## wurtzite InN (No. 186), under biaxial strain of +3% in the (0001) plane, other dimensions fixed
GGA-PBEsol results
frequency of the lowest Γ-point optical mode (negative values denote imaginary frequencies): 88.48 cm⁻¹

## Au2F2O5Pb3 (No. 139)
SevenNet-l3i5 (machine-learned potential) results
remark: doubtful: it relaxed to a cell whose proportions differ from the given one's by over 8%
frequency of the lowest Γ-point optical mode (negative values denote imaginary frequencies): -249.2 cm⁻¹